Task: estimate the r2SCAN result for V$_5$CrMn$_4$ in P4/mmm.
Answer: volume-normalised absorption cross-section of a small spherical particle in water over 400–700 nm 8.8 μm²/μm³ and volume-normalised absorption cross-section of a small spherical particle in water over 700–1350 nm 5.7 μm²/μm³